Crystal, Space group, Case, Method, Result
Hf-Al-Sn compound Hf5AlSn2, C2/c, "neutral V_Hf (6-fold site), 32-site supercell", DFT (r2SCAN), "near-Fermi-level density of states (DOS, window half-width ≈ 0.4 eV) 0.841 states/eV per atom"
Ba4SrTe5 (barium strontium telluride), R-3m, "Se_Te (site 2 of 3), 1 out of 20", DFT (r2SCAN), a-axis length 4.929 angstrom; cell length c 60.40 angstrom; average bond length at the dopant site (6 nearest neighbors) 3.415 angstrom; ΔV/V (per-atom volumes) -0.858 %